HfZrO4 (Pc), Ga on Hf's site next to interstitial H, polar orthorhombic phase, Hf and Zr in alternate (001) planes, charge +1, spin 1/2, about C1 symmetry, nucleus: Zr with 7 O at 2.04 to 2.28 Å, 2.14 Å from the atom with the most spin
functional: PBEsol on HSE06 geometries
remark: a lower, rearranged state exists; the isotropic part lacks core polarization
axial ⁹¹Zr hyperfine coupling b (A∥ = a + 2b): -0.34 MHz

non-crystalline TiO2, one N2 molecule, at one cell's bottleneck, in a ring of 5 Ti and 5 O atoms, centred 1.59 Å from the nearest atom of the undisturbed glass, closest contact N to O 2.25 Å
functional: r2SCAN+rVV10
remark: not checked against measurements; a learned potential made the glass; bonds of the glass change
barrier to permeation (highest point of the easiest path through the glass, relative to the free gas): 3.20 eV
barrier to diffusion (highest point of the easiest path through the glass, relative to the lowest site): 2.88 eV
zero-point correction to the barrier to permeation: 0.07 eV

Al(N(CH3)2)2(acac) adsorbed on Al/Cu-terminated η2-CuAl(001) (axes b < c < a), acac: acetylacetonate
functional: r2SCAN+rVV10//rev-vdW-DF2
remark: the same calculation in rev-vdW-DF2 missed its lab check on binding energies
harmonic free energy of adsorption at 10 Pa (200 °C): -1.64 eV
harmonic free energy of adsorption at 10 Pa (300 °C): -1.28 eV
harmonic free energy of adsorption at 10 Pa (400 °C): -0.92 eV

HfO2 (Pca21), cleavage on the (100) plane, polar orthorhombic structure, axes b < c < a, cut between atomic planes 0.17 Å apart, with O outermost on both sides, reconstructed in a cell of 7.13 × 7.13 Å
functional: PBEsol on rescaled r2SCAN geometries
remark: not checked against measurements; may depend on the slab's thickness; not fully relaxed
relaxed work of separation (both faces together, for the lowest structure found in r2SCAN): 3.24 J/m²

amorphous In-Ga-Zn-O (In:Ga:Zn = 1:4:1), H atom (of a hydroxyl; nearest O at 0.973 and 1.98 Å; its O has Zn at 1.91 Å (which has 4 O), In at 2.18 Å (6 O)) at interstitial H (charge +1; as a hydroxyl; nearest metals Zn at 2.4 Å, Ga at 2.6 Å, In at 2.7 Å, Ga at 2.9 Å and Ga at 3.3 Å)
functional: DFT-r2SCAN
remark: such values missed their lab check, which had only other elements; a learned potential made the glass
quadrupole coupling C_Q of ²H: 0.271 MHz
field-gradient asymmetry η: 0.04

beta-gallium oxide, C_O-Zn_Ga, charge 0, spin 1/2, on the Ga site with 4 O at a mean 1.84 Å and the O site with 3 Ga at a mean 1.87 Å, about C1 symmetry, nucleus: Ga with 3 O at 1.84 to 1.88 Å and 1 C at 1.99 Å, 1.99 Å from the atom with the most spin
functional: DFT-HSE06
quadrupole coupling eQVzz/h of ⁶⁹Ga: -33.2 MHz
field-gradient asymmetry η: 0.21
net spin on the atom (in its Voronoi cell): 0.020 electrons
net p spin on the atom (in its PAW sphere): 0.007 electrons
net d spin on the atom (in its PAW sphere): 0.012 electrons

hydroxylated α-cristobalite SiO2(101) (single silanols, 4.9 OH/nm²), band of the O-H stretch of OH bonded to Si (one mode per cell) at the reacting site after the step O-H* + SiMe3(OMe) → O-SiMe2(OMe)* + CH4, computational cell 1.6 nm² in area
functional: DFT-PBEsol
remark: such values missed their lab check in r2SCAN+rVV10; the product may have lower forms
harmonic wavenumber: 3622 cm-1

transition state of the gas-phase reaction Ru(C2H5)Cp(CO)2 + SiH(OSiH3)3 → RuH(C2H5)(CO)2 + Si(OSiH3)3(cyclo[CHCHCHCHCH]), singlet path; second reactant: a molecular model of a hydride; surface modeled: silica
functional: ωB97X-D3(BJ)
Ru-C distance (breaking bond): 2.37 Å
Ru-C Mayer bond order (breaking bond): 0.94
Si-H distance (breaking bond): 1.71 Å
Si-H Mayer bond order (breaking bond): 0.39
Ru-H distance (forming bond): 1.70 Å
Ru-H Mayer bond order (forming bond): 0.47

Ti diffusion along the coincidence interface of Ir(111) with O-terminated α-quartz SiO2(0001), matched at 13:4 surface cells, rotated by 13.9°, SiO2 strained by -0.4% and -0.4%
functional: DFT-r2SCAN
remark: this method missed its lab check; an idealized interface
segregation energy from its most stable site in bulk Ir (negative if bound): -2.92 eV

wet-etch step in which OH⁻, with N(CH3)4⁺ present, breaks the Si-Si bond of SiHF-Si on an edge of a ten-atom silicon cluster terminated by H (cluster model of the (100) Si face), in aqueous solution, 3 extra explicit H2O, [preassociated etchant] = 1 M, associative mechanism
functional: PBE0-D3(BJ)/SMD//B3LYP-D4
remark: this method missed its lab check; the change with temperature is unreliable; rough, as its top isn't a saddle
log10 of the Eyring rate per bond in s⁻¹ (80 °C, 1 mol/L of preassociated etchant): 6.9

cobalt monosilicide (CoSi) (P2_13, No. 198), bound N–vacancy pair, with the vacancy on the Co site,, N coordinated by 3 Si and 1 Co
functional: RPBE on rescaled r2SCAN geometries
remark: not checked against measurements
binding energy of interstitial N to the vacancy (positive if they attract, without zero-point energy): 0.73 eV
binding energy of interstitial N to the vacancy (positive if they attract, with zero-point energy from r2SCAN): 0.75 eV

beta-PbF2 (111), reaction Pb(HCOO)2* → Pb vacancy + Pb(HCOO)2(g) at a top Pb atom (originally bonded to 7 F), periodic surface cell, 1.35 nm² in area
functional: r2SCAN+rVV10
remark: not checked against measurements; may include a rearrangement of the surface; the vacancy's form may be peculiar to r2SCAN+rVV10
desorption energy of the etch product: 2.62 eV

V-doped Σ9 (114)[1-10] symmetric tilt grain boundary in bcc Mo, solute swapped for a Mo atom 1.3 Å from the plane of the boundary, one per 0.84 nm² of boundary area
functional: DFT-r2SCAN
remark: this method missed its lab check
segregation energy from a substitutional site in bulk Mo (negative if bound): 0.14 eV

bond scission in AlH(CH3)2* to give AlH(CH3)* and CH3* on Al-terminated Al3Ti(110) with a pre-existing I adlayer of 6.4 atoms per nm², slab area 1.4 × 10⁻¹⁴ cm² per cell
functional: harmonic transition-state theory on rev-vdW-DF2
remark: this method missed its lab check on clean surfaces' barriers; the layer has a lower arrangement that the search missed; the surface itself rearranges; counts from the reactant's rearranged layer; any barrier to entering the layer is left out
log10 of the reaction probability per collision from the gas (300 °C, if the layer doesn't block it): -2.8

gas-phase reaction HfCpCl3 + SiH3OSiOSiH3 → Hf(SiCl(OSiH3)2)CpCl2, second reactant: a molecular model of a twofold Si, which is a silylene; surface modeled: silica
functional: ωB97M-V//ωB97X-D3(BJ)
remark: not checked against measurements
Gibbs energy of reaction at 100 °C and 1 bar: 12.3 kJ/mol

isolated neutral Lu–Lu atom pair, lowest state found, classical two-body scattering using the repulsive portion of V(R), COM collision energy
functional: scalar-relativistic Hartree-Fock
remark: not checked against measurements
momentum-transfer cross section (at 100 eV): 5.23 Å²
momentum-transfer cross section (at 300 eV): 3.40 Å²
momentum-transfer cross section (at 1000 eV): 2.05 Å²
momentum-transfer cross section (at 3000 eV): 1.22 Å²

theta-alumina, Mn_i defect, at the lowest point of the migration energy curve
functional: DFT-HSE06
remark: the supercell may bias an open shell's anisotropy; not checked against measurements
lowest principal value of the elastic dipole (positive if it expands the crystal) (charge +2, Fermi level at the valence band top): 6.1 eV
middle principal value of the elastic dipole (positive if it expands the crystal) (charge +2, Fermi level at the valence band top): 21.2 eV
highest principal value of the elastic dipole (positive if it expands the crystal) (charge +2, Fermi level at the valence band top): 34.2 eV

the reaction Ir(MeCp)(cod)* → Ir(cod)* + (MeCp)* on Ir(211), cod: 1,5-cyclooctadiene
functional: RPBE//rev-vdW-DF2
remark: an adsorbate's ring lies on the surface, and has nearly left its metal
activation barrier from the adsorbed reactant: 0.30 eV

gas-phase ion-pair formation e⁻ + MnCp(CO)(CNMe) → MnCp(CO)⁺ + CNMe⁻ (as loosely held pieces) + e⁻, CNMe: methyl isocyanide
functional: r2SCAN-D4//ωB97X-D3(BJ)
remark: not checked against measurements; a ground state's spin is unsure
thermochemical threshold energy at 0 K: 8.20 eV

rock-salt zirconium nitride, Ge_Zr-Va_Zr, at the lowest point of the migration energy curve
functional: RPBE
remark: a rival form or path lies close; not checked against measurements
relaxation volume: -1.4 Å³

3C-SiC (F-43m) with Be on 3.12% of the Si sites (1.5×10²¹ cm⁻³), periodic array of neutral dopants, at the undoped r2SCAN lattice, site symmetry 3m, no spin-orbit coupling
functional: LAK on r2SCAN geometries
remark: the same calculation in HSE06 missed its lab check; another form is close in energy, and other methods may prefer it; the band is ill-defined at some k-points
optical effective mass of the holes: 0.746 m_e
unscreened plasma energy: 1.67 eV

aluminum nitride (AlN), S_N-S_N, charge -1, spin 1/2, about Cs symmetry, nucleus: N with 4 Al at 1.83 to 1.89 Å, 1.89 Å from the atom with the most spin, mean of 2 alike
functional: DFT-HSE06
net p spin on the atom (in its PAW sphere): 0.025 electrons

solid Li(C17H35N4) (C17H35N4 has SMILES CCN(CC)CCN=C(C)C=C(C)[N-]CCN(CC)CC), molecular solid, P-1, 4 f.u. per primitive cell
functional: r2SCAN+rVV10//rev-vdW-DF2
remark: the same calculation in rev-vdW-DF2 missed its lab check on differences between like compounds
static sublimation energy (no vibrations): 139.8 kJ/mol
sublimation enthalpy at 298 K (estimated as the static energy minus 2RT): 134.9 kJ/mol

amorphous In2O3 (a-In2O3), In atom (with a share of the trapped electrons; neighbours O at 2.11, 2.12, 2.15 and 2.35 Å; nearest metal In at 3.05 Å; 4.42 Å from the defect) at interstitial H (charge -1; as a hydroxyl; nearest metals In at 2.6 Å, In at 2.7 Å, In at 2.8 Å, In at 2.8 Å and In at 2.9 Å)
functional: HSE06 on r2SCAN geometries
remark: such values missed their lab check, which had only other elements; a learned potential made the glass; metals trap two of the electrons, and in HSE06 such forms are almost never as stable as charge +1; includes a lasting rearrangement of the glass
quadrupole coupling C_Q of ¹¹⁵In: -243 MHz
field-gradient asymmetry η: 0.51